Compound  Symmetry  System  Functional  Remark  Defect formation energy [eV]
Ni2SeS3  -  neutral S vacancy in a sheet, 36-atom cell, from the pure elements  DFT-PBEsol  -  0.93
Al7P6As  Imm2  V_Al^{0} defect (site 2 of 4), 28-site supercell, all Δμ = 0 relative to the elemental phases  DFT-PBEsol  -  5.06
MgTiNb2O8  C2  V_Nb^{0} defect (4-fold site), 24-site supercell, all Δμ = 0 relative to the elemental phases  MACE-MPA-0 (machine-learned potential)  -  11.49
ordered Hf1.5Zr0.5N  C2/m  V_Zr^{0} defect, 36-site supercell, all Δμ = 0 relative to the elemental phases  r2SCAN+rVV10  doubtful: it includes the strain energy of another functional's geometry  4.17
Al2S3  R-3  V_S^{0} defect, aluminum-rich, 70 atoms/cell  r2SCAN+D3(BJ)-ATM  doubtful: it includes the strain energy of another functional's geometry  2.22
AlB2PAs2  Imm2  B_As^{0} defect, 30-site supercell, all Δμ = 0 relative to the elemental phases  PET-OMat-S+D3(BJ) (machine-learned potential)  -  1.99
In2HfSe3  P2_1/m  Hf_i^{0} defect, 48-site supercell, all Δμ = 0 relative to the elemental phases  DFT (LDA)  doubtful: it includes the strain energy of another functional's geometry  0.66
Cd2ZnS2Te  P3m1  Te_Cd^{0} defect (site 1 of 4), 36-site supercell, all Δμ = 0 relative to the elemental phases  DFT-r2SCAN  -  2.95
Ti2RuZn  P4/mmm  neutral H interstitial, 32-atom cell, from the pure elements  WC  doubtful: it includes the strain energy of another functional's geometry  -0.04
NbRu2Fe  P4/mmm  neutral Ru vacancy, 32-atom cell, from the pure elements  DFT (LDA)  -  1.70
CaCu2Al2  P4/nmm  V_Al^{0} defect (5-fold site), 30-site supercell, all Δμ = 0 relative to the elemental phases  DFT-r2SCAN  -  1.29
Ba2Pt8As  Cm  V_Ba^{0} defect, 33-site supercell, all Δμ = 0 relative to the elemental phases  DFT-r2SCAN  -  4.90
Mn2SnS6  C2/m  V_S^{0} defect (next to 3 Mn), 27-site supercell, all Δμ = 0 relative to the elemental phases  MACE-MPA-0 (machine-learned potential)  doubtful: it includes the strain energy of another functional's geometry  1.01
Ca4Mg  I4/m  Mg_Ca^{0} defect, calcium-rich, 25 atoms/cell  DFT-r2SCAN  -  0.25
CsNa2Bi  R-3m  V_Bi^{0} defect, 32-site supercell, all Δμ = 0 relative to the elemental phases  r2SCAN+rVV10  doubtful: it includes the strain energy of another functional's geometry  3.00
TiCrC  R3m  V_C^{0} defect, 36-site supercell, all Δμ = 0 relative to the elemental phases  MACE-MPA-0 (machine-learned potential)  -  1.79
TaNb4VC3  P3m1  Ta_i^{0} defect, 36-site supercell, all Δμ = 0 relative to the elemental phases  r2SCAN+SOC  doubtful: it includes the strain energy of another functional's geometry  7.63
CaZnIn  P31m  In_Zn^{0} defect, 27-site supercell, all Δμ = 0 relative to the elemental phases  DFT-HSE06  doubtful: it includes the strain energy of another functional's geometry  -0.41
TaW4S9Te  R3m  neutral W vacancy (site 1 of 4), 45-atom cell, from the pure elements  rVV10  -  4.84
Cd5ZnSTe5  Pmm2  S_i^{0} defect, 24-site supercell, all Δμ = 0 relative to the elemental phases  PET-OMat-S (machine-learned potential)  -  0.93
W4MoO12  I4/mmm  O_i^{0} defect, 34-site supercell, all Δμ = 0 relative to the elemental phases  DFT-PBEsol  -  -1.07
NiAl8  I4/mmm  V_Al^{0} defect (next to 10 Al and 2 Ni), nickel-rich, 27 atoms/cell  MACE-MPA-0 (machine-learned potential)  -  0.17
TiCuAl  Amm2  neutral Ti vacancy (next to 5 Al, 7 Cu and 4 Ti), 36-atom cell, from the pure elements  DFT (LDA)  doubtful: it includes the strain energy of another functional's geometry  2.70
Ti3Si  Pm-3n  neutral O interstitial, 32-atom cell, Si-rich  SevenNet-l3i5 (machine-learned potential)  -  -3.94